Computed values

DFT-r2SCAN run on Sr2Zn3Al (No. 187) finished: D(E) averaged from about 0.2 eV below to about 0.2 eV above EF = 0.626 states/eV per atom, ħω_p (directional average) = 4.936 eV, intraband plasma energy for polarisation parallel to the basal plane = 5.203 eV, bare c-axis plasma frequency ωp,c = 4.354 eV, ⟨ρλ⟩ (orientational average) = 12.95 10⁻¹⁶ Ω m², basal-plane ρλ = 11.71 10⁻¹⁶ Ω m²
SOGGA run on SrCaCdAsSb (No. 36) finished: E_form = -0.9 eV per atom
DFT-r2SCAN run on Ca3Hf3Sb2P4 (No. 2) finished: D(E) averaged from about 0.4 eV below to about 0.4 eV above EF = 0.162 states/eV per atom
revPBE0 run on Al6BAs7 (No. 160) finished: average volume per atom = 22 Å^3/atom
DFT-PBEsol run on In2GaAlSe4 (No. 5) finished: static εr = 26
Stillinger-Weber (force field) run on CdZn2S3 (P3m1), +0.8% biaxial strain in the (11-20) plane finished: average volume per atom = 22 Å^3/atom
DFT-r2SCAN run on CoNi7 (No. 225) finished: spin polarization near EF = -75.61 %, maximum spin magnetic moment on a single atom = 1.965 μB
rVV10 run on ZrSe2Cl2 (P-1) (remark: doubtful) finished: orientationally averaged effective hole mass (harmonic average) = 1.847 m_e
DFT-r2SCAN run on HfZrN2O (No. 107) finished: cell parameter a = 4.001 Å, c-axis lattice parameter = 10.95 Å, crystallographic density Dx = 5.940 g/cc, average distance from each atom to its closest neighbor = 2.026 Å, shortest center-to-vertex distance in the O coordination polyhedron = 1.943 Å, longest O–X distance (X = first-shell neighbor) = 1.962 Å
PET-OMat-S (machine-learned potential) run on GaAl2N3 (No. 164), under 4 GPa pressure finished: mean κ_lat (T = 300 K) = 17.74 W m⁻¹ K⁻¹, lattice thermal conductivity κ⊥ (normal to c) at 300 K = 18.99 W m⁻¹ K⁻¹, κL along the c axis at 300 K = 15.24 W m⁻¹ K⁻¹, lattice thermal conductivity (κxx + κyy + κzz)/3 at 300 K with one isotope per element = 17.86 W m⁻¹ K⁻¹
HISS+SOC run on ε-TaN (No. 189), -1.6% equibiaxial strain in (0001) finished: D(E) averaged from about 0.2 eV below to about 0.2 eV above EF = 0.057 states/eV per atom, energy difference ΔE with respect to the unstrained lattice = 14.24 meV/atom, mean in-plane normal stress in the tension-positive convention = -12.88 GPa
DFT-PBEsol run on LaAuSi (No. 186) finished: room-temperature resistivity = 69 μΩ·cm